Computed values

gas-phase reaction BiEt3 → BiHEt2 + C2H4 by transition-state theory on CCSD(T)//PBE0-D3(BJ) (remark: not checked against measurements) -> log10 of the HPL rate constant k∞ in s⁻¹ at 200 °C -10.7, log10 of the HPL rate constant k∞ in s⁻¹ at 300 °C -6.4, log10 of the HPL rate constant k∞ in s⁻¹ at 400 °C -3.4
gas-phase reaction GaCl2(NEtMe) → GaCl2(NHMe) + C2H4 by transition-state theory on r2SCAN-D4//PBE0-D3(BJ) (remark: not checked against measurements) -> log10 of the HPL rate constant k∞ in s⁻¹ at 200 °C -17.3, log10 of the HPL rate constant k∞ in s⁻¹ at 300 °C -11.9, log10 of the HPL rate constant k∞ in s⁻¹ at 400 °C -8.2
gas-phase reaction SnCl3(OEt) → SnHCl3 + MeCHO by transition-state theory on PBE0-D3(BJ) (remark: not checked against measurements) -> log10 of the HPL rate constant k∞ in s⁻¹ at 200 °C -8.8, log10 of the HPL rate constant k∞ in s⁻¹ at 300 °C -4.9, log10 of the HPL rate constant k∞ in s⁻¹ at 400 °C -2.2
gas-phase reaction RuHF4 → RuF3 + HF by transition-state theory on ωB97M-V//PBE0-D3(BJ) (remark: not checked against measurements; a lower saddle may have been missed) -> log10 of the HPL rate constant k∞ in s⁻¹ at 200 °C 7.0, log10 of the HPL rate constant k∞ in s⁻¹ at 300 °C 8.2, log10 of the HPL rate constant k∞ in s⁻¹ at 400 °C 9.1
the gas-phase reaction Ti(tBu)Cl3 → TiHCl3 + Me2C=CH2 by transition-state theory on CCSD(T)//PBE0-D3(BJ) (remark: not checked against measurements; the saddle lies below the separated products) -> log10 of the HPL rate constant k∞ in s⁻¹ at 200 °C -2.6, log10 of the HPL rate constant k∞ in s⁻¹ at 300 °C 0.2, log10 of the HPL rate constant k∞ in s⁻¹ at 400 °C 2.2
the gas-phase reaction SbH2(NHtBu) → SbH2(NH2) + Me2C=CH2 by transition-state theory on r2SCAN-D4//PBE0-D3(BJ) (remark: not checked against measurements) -> log10 of the HPL rate constant k∞ in s⁻¹ at 200 °C -14.0, log10 of the HPL rate constant k∞ in s⁻¹ at 300 °C -9.2, log10 of the HPL rate constant k∞ in s⁻¹ at 400 °C -5.8
the gas-phase reaction TiCl3(OiPr) → TiCl3(OH) + propene by transition-state theory on CCSD(T)//PBE0-D3(BJ) (remark: not checked against measurements) -> log10 of the HPL rate constant k∞ in s⁻¹ at 200 °C -8.5, log10 of the HPL rate constant k∞ in s⁻¹ at 300 °C -4.6, log10 of the HPL rate constant k∞ in s⁻¹ at 400 °C -1.8
gas-phase reaction SnMe(NMe2)3 → SnHMe(NMe2)2 + MeN=CH2 by transition-state theory on CCSD(T)//PBE0-D3(BJ) (remark: not checked against measurements) -> log10 of the HPL rate constant k∞ in s⁻¹ at 200 °C -13.6, log10 of the HPL rate constant k∞ in s⁻¹ at 300 °C -8.9, log10 of the HPL rate constant k∞ in s⁻¹ at 400 °C -5.6
gas-phase reaction Ti(NEt2)(OMe)3 → TiH(OMe)3 + EtN=CHMe by transition-state theory on r2SCAN-D4//PBE0-D3(BJ) (remark: not checked against measurements; the saddle lies below the separated products) -> log10 of the HPL rate constant k∞ in s⁻¹ at 200 °C -6.8, log10 of the HPL rate constant k∞ in s⁻¹ at 300 °C -3.4, log10 of the HPL rate constant k∞ in s⁻¹ at 400 °C -1.0
gas-phase reaction Zn(OiPr)2 → Zn(OH)(OiPr) + propene by transition-state theory on CCSD(T)//PBE0-D3(BJ) (remark: not checked against measurements) -> log10 of the HPL rate constant k∞ in s⁻¹ at 200 °C -14.6, log10 of the HPL rate constant k∞ in s⁻¹ at 300 °C -9.5, log10 of the HPL rate constant k∞ in s⁻¹ at 400 °C -6.0
the gas-phase reaction B(NHtBu)3 → B(NH2)(NHtBu)2 + Me2C=CH2 by transition-state theory on CCSD(T)//PBE0-D3(BJ) (remark: not checked against measurements) -> log10 of the HPL rate constant k∞ in s⁻¹ at 200 °C -18.7, log10 of the HPL rate constant k∞ in s⁻¹ at 300 °C -13.2, log10 of the HPL rate constant k∞ in s⁻¹ at 400 °C -9.2
the gas-phase reaction GeH3(NEt2) → GeH3(NHEt) + C2H4 by transition-state theory on ωB97M-V//PBE0-D3(BJ) (remark: not checked against measurements) -> log10 of the HPL rate constant k∞ in s⁻¹ at 200 °C -16.6, log10 of the HPL rate constant k∞ in s⁻¹ at 300 °C -11.3, log10 of the HPL rate constant k∞ in s⁻¹ at 400 °C -7.7
the gas-phase reaction Cu(NEtMe) → Cu(NHMe) + C2H4 by transition-state theory on r2SCAN-D4//PBE0-D3(BJ) (remark: not checked against measurements; the program warned about an electronic state) -> log10 of the HPL rate constant k∞ in s⁻¹ at 200 °C -9.1, log10 of the HPL rate constant k∞ in s⁻¹ at 300 °C -5.2, log10 of the HPL rate constant k∞ in s⁻¹ at 400 °C -2.4
gas-phase reaction P(NHtBu)3 → P(NH2)(NHtBu)2 + Me2C=CH2 by transition-state theory on ωB97M(2)//PBE0-D3(BJ) (remark: not checked against measurements) -> log10 of the HPL rate constant k∞ in s⁻¹ at 200 °C -18.2, log10 of the HPL rate constant k∞ in s⁻¹ at 300 °C -12.7, log10 of the HPL rate constant k∞ in s⁻¹ at 400 °C -8.7
gas-phase reaction SnH3(vinyl) → SnH4 + C2H2 by transition-state theory on ωB97M(2)//PBE0-D3(BJ) (remark: not checked against measurements) -> log10 of the HPL rate constant k∞ in s⁻¹ at 200 °C -26.0, log10 of the HPL rate constant k∞ in s⁻¹ at 300 °C -19.0, log10 of the HPL rate constant k∞ in s⁻¹ at 400 °C -14.0
the gas-phase reaction Se(NEtMe)2 → Se(NHMe)(NEtMe) + C2H4 by transition-state theory on CCSD(T)//PBE0-D3(BJ) (remark: not checked against measurements) -> log10 of the HPL rate constant k∞ in s⁻¹ at 200 °C -16.4, log10 of the HPL rate constant k∞ in s⁻¹ at 300 °C -11.2, log10 of the HPL rate constant k∞ in s⁻¹ at 400 °C -7.5